Simulation summary

* Ti3NiC in Cmcm: r²SCAN calculated band gap 0.00 eV
* MgCoP2O7 in C2: GW (G0W0 from r2SCAN) calculated band gap 5.14 eV
* Ba5AlMo2O11 in Pnma: HSE calculated band gap 1.69 eV
* C4H9CuNO3 in P21/c: HSE calculated band gap 4.12 eV
* C4H6N2OS in P212121: HSE calculated band gap 4.94 eV
* NiPNO5 in Pmn21: HSE calculated band gap 2.71 eV
* Y2Au6In in P-3m1: r²SCAN calculated band gap 0.00 eV
* Ca2LaVN4 in Pmn21: HSE calculated band gap 2.77 eV
* AgBrCl2 in R-3m: r2SCAN+rVV10 calculated band gap 0.74 eV
* C16H16O5 in P21: HSE calculated band gap 4.08 eV
* BiAlS3 in P21/c: HSE calculated band gap 2.84 eV
* ScCmSe3 in Cmcm: HSE calculated band gap 0.93 eV